Computed values

Within HSE06 ΔSCF on r2SCAN+rVV10 geometries, an O atom (bonded to C, and to Hf of the surface) of intact adsorbed HCHO on hydroxylated monoclinic HfO<sub>2</sub> (-111) facet with 2.3 terminal OH and 2.3 μ-OH groups per nm² (coverage 0.76 per nm²) (remark: its lab check passed, but had no case like this; a bond of the surface opens) is found to have a core-level O 1s binding energy (from the vacuum level of the adsorbate-free surface, calibrated to one measured line) of 535.78 eV and a core-level O 1s binding-energy shift (relative to the substrate's own line) of 0.58 eV.

Within HSE06 ΔSCF on r2SCAN+rVV10 geometries, a surface O atom (bonded to Si, and to Ga of the adsorbate; 0.4 Å below the adsorbate-free surface's top heavy atom) beside the adsorbed product of the step O-GaCl2* + Sb(SiMe3)3 → O-GaCl(Sb(SiMe3)2)* + SiMe3Cl (earlier: GaCl3 monomer binds at O-H and loses Cl as HCl) on α-cristobalite SiO<sub>2</sub>(101) with 4.9 Q³ silanols/nm² (coverage 0.61 per nm²) (remark: its lab check passed, but had no case like this; the product may have lower forms; less sure, as electrons probably drifted into a level that the hole pulls down) is found to have a core-level O 1s binding energy (from the vacuum level of the adsorbate-free surface, calibrated to one measured line) of 536.40 eV and a core-level O 1s binding-energy shift (relative to the substrate's own line) of -1.55 eV.

A surface O atom (bonded to 2 Ti, and to C of the adsorbate; 0.2 Å above the adsorbate-free surface's top heavy atom) beside intact adsorbed hexafluoroacetylacetone (enol) on bare (101) surface of anatase TiO<sub>2</sub> (coverage 0.86 per nm²) was studied in PBEsol ΔSCF on r2SCAN+rVV10 geometries (remark: its lab check passed, but had no case like this; at best metastable, as a reacted form is lower), where its core-level O 1s binding energy (from the vacuum level of the adsorbate-free surface, calibrated to one measured line) equals 536.98 eV and its core-level O 1s binding-energy shift (relative to the substrate's own line) equals 1.31 eV.